First-principles data

Within r2SCAN, the (010) surface of Sr2YIrO6 (space group P21/c) is found to have an E_surf of 1.38 J/m2. Within r2SCAN+rVV10, a (010) slab of Mg5Pd5Sb (space group Pmm2, orthorhombic) is found to have an E_surf of 1.24 J/m2. The (001) surface of ZrGeSi (space group Cmcm) was studied in r2SCAN, where its E_surf equals 1.34 J/m2. Within r2SCAN, a (102) slab of YNiC2 (space group Amm2, orthorhombic) (non-spin-polarized) is found to have an E_surf of 1.66 J/m2. A (100) slab of Ta2As (space group Pnnm, orthorhombic) was studied in r2SCAN+rVV10, where its E_surf equals 1.90 J/m2. A (010) slab of CoFe2N3 (space group Imm2, orthorhombic) was studied in r2SCAN, where its E_surf equals 1.51 J/m2. Within r2SCAN, a (310) slab of Mg2Pb (space group P4_2/mnm, tetragonal) (remark: perhaps lowered by a distortion) is found to have an E_surf of 0.34 J/m2. A (-111) slab of BaPbLa2Ga2O8 (space group P-1, triclinic) was studied in r2SCAN (remark: perhaps lowered by a distortion), where its E_surf equals 0.80 J/m2.